Calculated properties

α-cristobalite SiO$_{2}$(101) surface with 4.9 single silanol groups per nm², band of the C-C stretch of CH bonded to two C and Ru (the lower in wavenumber of 2 such; one mode per cell) at the reacting site before the step O-Ru(C5H5)* + H2O → O-Ru(OH)* + CpH (earlier: RuCp2 binds at O-H and loses Cp as CpH), 1.6 nm² per periodic cell / GGA-PBEsol / ⟨d⟩ of the stretching bonds 1.440 Å
CH$_{2}$OH on CO-precovered Ru(10$\bar{1}$5) (8.9 CO/nm²), slab cell with a surface area of 1.35 nm² / rev-vdW-DF2 (remark: this method missed its lab check on clean surfaces; the search may have missed a lower arrangement of the layer) / E$_{form}$ (ref. CH$_{4}$(g), H$_{2}$O(g), H$_{2}$(g)) 0.76 eV / adsorption energy relative to that on the clean surface (positive = destabilized) 0.41 eV
gaseous Mo(CO)(N2), name: carbonyl(dinitrogen)molybdenum / G0W0@ωB97X-D3(BJ)//ωB97X-D3(BJ) (remark: not checked against measurements; a ground state's spin is unsure) / E$_{B}$ of occupied level 1 (numbered from the HOMO, degenerate levels grouped) 6.2 eV / E$_{B}$ of occupied level 2 (numbered from the HOMO, degenerate levels grouped) 7.2 eV / E$_{B}$ of occupied level 3 (numbered from the HOMO, degenerate levels grouped) 7.5 eV / E$_{B}$ of occupied level 4 (numbered from the HOMO, degenerate levels grouped) 7.7 eV / E$_{B}$ of occupied level 5 (numbered from the HOMO, degenerate levels grouped) 8.1 eV / E$_{B}$ of occupied level 6 (numbered from the HOMO, degenerate levels grouped) 13.9 eV
the aqueous cleavage of the Si-H bond of SiH2(NH2)-H (a cluster model of hydrogen-rich nitride or polysilazane) by water, 3 further explicit waters, in pure water, associative path / PBE0-D3(BJ)/SMD//B3LYP-D4 (remark: this method missed its lab check; probably overstates the barrier, as another protonated group would leave first) / Gibbs free energy of activation ΔG‡ at 25 °C for the greatest climb from the reactants or any previously reached minimum 90.6 kJ mol⁻¹ / log10 of the reaction rate per bond in 1/s from the Eyring equation for pure water at 25 °C -3.1
cubic Al (No. 225), vacancy-trapped phosphorus, vacancies in thermal equilibrium, PH$_{3}$ and H$_{2}$ partial pressures of 1 bar each, neglecting compound formation / r²SCAN (remark: not checked against measurements) / log10 of the equilibrium concentration of dissolved P in atoms per host atom at 100 °C -5.9 / log10 of the equilibrium concentration of dissolved P in atoms per host atom at 400 °C -2.1
MoO$_{2}$Br$_{2}$(ads) → MoOBr$_{2}$(ads) + O(ads) on Mo(110) at a Si precoverage of 10.7 nm⁻², slab cell with a surface area of 1.12 nm² / harmonic transition-state theory on RPBE//rev-vdW-DF2 (remark: an adsorbed state may be short-lived; may be too fast, as any rise to the separated fragments isn't counted) / log10 k$_{fwd}$ (s⁻¹) at 200 °C 2.3 / log10 k$_{fwd}$ (s⁻¹) at 300 °C 4.2 / log10 k$_{fwd}$ (s⁻¹) at 400 °C 5.4
S diffusion toward the bulk at the Si-terminated (111) surface of C54 TiSi$_{2}$, a < b < c axes, 1.5 S atoms/nm² coverage, out of the favoured surface site into the favoured site at most 2.15 Å below the surface / BEEF-vdW + harmonic transition-state theory on rescaled rev-vdW-DF2 geometries and vibrations (remark: not checked against measurements; the clean surface is partly reconstructed; the saddle leads to a state with a displaced host atom) / log₁₀(k/s⁻¹) at 200 °C -26.7 / log₁₀(k/s⁻¹) at 300 °C -19.9 / log₁₀(k/s⁻¹) at 400 °C -15.1
bare Rh(111) slab, surface Rh atom (bonded to H and 9 Rh, and to C of the adsorbate; 0.3 Å above the adsorbate-free surface's top heavy atom) beside the adsorbed product of the step C5H5* → C5H4* + H* (earlier: Cp is adsorbed alone), θ = 1.01 nm⁻² / PBEsol ΔSCF on r2SCAN+rVV10 geometries (remark: its lab check passed, but had no case like this; the product may have lower forms) / Rh 3d5/2 BE (vs. E$_{F}$, one-point calibration to experiment) 307.17 eV / Rh 3d5/2 chemical shift referenced to the substrate's own Rh 3d5/2 line -0.05 eV
a shorted capacitor of wurtzite Al0.86Sc0.14N (0001) between N-ended WN(0001) electrodes, 8 cation planes thick, ordered alloy with zigzag chains of the rarer cation, NiAs-type WN strained to fit the film, abrupt single-domain model / RPBE on r2SCAN+rVV10 geometries (remark: not checked against measurements; an electrode reconstructed) / out-of-plane internal field E$_{int}$ in the film (positive if parallel to the polarization) 1.6 MV/cm
tetragonal MgZnSe$_{2}$ (No. 115), point defect Ti$_{\mathrm{i}}$, ordered alloy / DD-RSH-CAM (remark: a lower state may be missing; a further charge may be stable; this method missed its lab check) / highest stable charge state 3 e / lowest stable charge state 0.00 e
Si dangling bond back-bonded to two Si and one O near the Al$_{2}$O$_{3}$/Si(001) interface, 0.6 Å into the Si from interface 1, the upper (001) face of Si against Al2O3, total charge -1, reaction: Si-H → H in one of that atom's back bonds / r²SCAN (remark: one path at one site in one model; a carrier stays in the bands, so the reacting atoms have another charge; the same calculation in HSE06 missed its lab check) / ΔE‡ (forward) 1.98 eV / back-reaction barrier, E$_{b}$,rev 0.06 eV / reaction energy (negative = exothermic) 1.92 eV
IrCl3 adsorbed on Ir(111) precovered with 15.5 Zn per nm², 1.03 nm² cell / rev-vdW-DF2 (remark: this method missed its lab check on clean surfaces; it may split as it lands) / E$_{ad}$ (negative = bound) -3.75 eV / adsorption energy relative to that on the clean surface (positive = destabilized) 0.91 eV
hexagonal Ta$_{2}$AlC (No. 194), bismuth diffusion via vacancies, substitutional on the Al site, paired with V_Al / PBEsol on r2SCAN geometries (remark: not checked against measurements; may not be converged with the cell's size) / binding energy of the solute–vacancy pair (positive values mean binding) 0.53 eV
fluorinated rutile SnO2(110), with 9.3 F per nm², ligand transfer F* + Sn(acac)2 → acac* + SnF(acac), which hands acac to a top Sn atom (originally bonded to 5 O and 1 F), 1.29 nm² cell / r2SCAN+rVV10 (remark: a structure isn't fully relaxed; its electronic state is in doubt; sensitive to the slab's thickness) / zero-point correction to the adsorption energy before reaction 0.02 eV
amorphous 5:1:6 indium-gallium-zinc oxide, In atom (neighbours O at 2.15, 2.18, 2.20, 2.23 and 2.27 Å; H at 1.96 Å; nearest metal Zn at 3.01 Å; 1.96 Å from the defect) at an O vacancy holding one H (charge +1; as H on metal; the missing O was bonded to 3 In; nearest metals In at 2.1 Å, In at 2.3 Å, In at 2.5 Å, Zn at 3.4 Å and In at 3.5 Å) / r²SCAN (remark: not checked against measurements; a learned potential made the glass; without the cell's charged background, about 0.2 eV higher per unit of positive charge; with the core hole its sign may differ) / ΔE$_{B}$(In 1s, initial state) with respect to the pristine-film In average 0.43 eV / initial-state In 1s core-level shift (CLS) from the same atom's binding energy in the pristine structure 0.41 eV
the reaction Ta(CH3)3Cl2* → Ta(CH2)(CH3)2Cl2* + H* on Si-terminated TaSi2(10-12) precovered with 7.9 Cl per nm², 1.53 nm² cell / r2SCAN+rVV10//rev-vdW-DF2 (remark: the same calculation in rev-vdW-DF2 missed its lab check on clean surfaces' barriers; the surface itself rearranges; counts from the reactant's rearranged layer; the top may be too high, as its layer is in a higher form than the reactant's; may include a further rebuilding of the surface) / apparent activation energy relative to the gas-phase reactant 1.99 eV
HfZrO$_{4}$ (No. 7), N$_{\mathrm{O}}$–Ta$_{\mathrm{Hf}}$, polar orthorhombic phase, Hf and Zr in alternate (001) planes, charge +2, on the O site with 2 Hf at 2.04 to 2.13 Å and 1 Zr at 2.17 Å, atom: Ta with 6 O at 1.97 to 2.10 Å and 1 N at 2.13 Å, part of the defect / PBEsol ΔSCF on r2SCAN geometries (remark: such values missed their lab check, which had only other elements; the frozen core may make Ta's shifts 10 to 20% too large) / Ta 4f BE shift referenced to the tantalum-on-hafnium defect with charge +1 -0.03 eV
N on O's site near the interface of SiO2 on Si3N4, 0.3 Å into the amorphous Si3N4 from interface 2, at a site bonded to 2 Si / HISS (remark: one site in one model; the same calculation in HSE06 missed its lab check) / 0/-1 trap level above the valence band edge of amorphous Si$_{3}$N$_{4}$ 2.00 eV
monoclinic Ga$_{2}$O$_{3}$, V$_{\mathrm{Ga}}$–H$_{\mathrm{i}}$, 4-fold O-coordinated Ga site, mean distance 1.84 Å, total magnetic moment 1 μB for q = +1 and 2 μB for q = 0, metastable configuration for q = +1 / r²SCAN (remark: may be a broken-symmetry spin state; one charge is never the lowest (negative U); the spin is unsure; the host also self-traps holes; such energies were too low in their lab check) / E$_{abs}$ for hole photoemission to the valence band from q = +1 (vertical) 1.05 eV
W (No. 229), ordered alloy with Hf substituting for 1 of 16 W atoms, W$_{15}$Hf cell in Pm-3m, no net charge, uniaxial-stress tension in [100], other stress components zero / r²SCAN / transverse strain along [010] at 15% tensile strain -4.2 % / transverse strain along [010] at 17.5% tensile strain -5.1 % / transverse strain along [010] at 20% tensile strain -6.0 %
H at an interstitial site in low-density amorphous InGaZnO$_{4}$, ρ = 4.75 g cm⁻³, N = 168 atoms, sample 4 / r²SCAN (remark: a learned potential made the glass; the activation energy is too high, to judge by measurements) / long-range migration barrier from the lowest-energy site, charge state +1 1.22 eV
an adatom of Pd on free-standing monolayer GaS / rev-vdW-DF2 (remark: not checked against measurements) / neutral defect formation energy referenced to fcc Pd 1.90 eV
NO adsorbate on Al/Cu-terminated η2-CuAl(001) slab (axes b < c < a) / r2SCAN+rVV10//rev-vdW-DF2 (remark: the same calculation in rev-vdW-DF2 missed its lab check on binding energies) / adsorption Gibbs free energy ΔG$_{ads}$(T, p) at T = 200 °C and p = 10 Pa, harmonic approximation -1.35 eV / adsorption Gibbs free energy ΔG$_{ads}$(T, p) at T = 300 °C and p = 10 Pa, harmonic approximation -1.10 eV / adsorption Gibbs free energy ΔG$_{ads}$(T, p) at T = 400 °C and p = 10 Pa, harmonic approximation -0.84 eV
amorphous In-Zn oxide (In:Zn = 1:5), H atom (neighbours Zn at 1.67 Å (which has 3 O), In at 2.22 Å (4 O); nearest O at 2.82 and 2.96 Å) at an O vacancy holding one H (charge 0; as H on metal; the missing O was bonded to 2 In and 1 Zn; nearest metals Zn at 2.0 Å, In at 2.1 Å, In at 2.6 Å, Zn at 2.8 Å and Zn at 3.0 Å) / LAK on r2SCAN geometries (remark: a learned potential made the glass; it may ionize in a larger cell; this form is never the stable one in HSE06) / s-like net spin within the atom's PAW radius 0.031 electrons